Calculated properties

## F_O in a-InGaZnO4, parent site O, CN = 3: Ga (1.82 Å), Zn (2.01 Å), In (2.11 Å)
r2SCAN results
remark: a learned potential made the glass; not checked against measurements; one site in one model; includes a lasting rearrangement of the glass
Fermi level, counted upwards from the conduction band minimum, at which the ion takes two electrons and parts into a neutral O vacancy and a distant ion (charge +1): 0.55 eV